DFT results

compound, symmetry, case, theory, mean nearest-neighbour distance [Å], minimum first-shell coordination distance d_min of Be [Å], maximum first-shell bond length around beryllium [Å]
tetragonal CdBe4Te5, "I-4m2, no. 119", "uniaxially strained by +1.6% along [001], zero transverse strain", HSE06, 2.502, 2.459, 2.479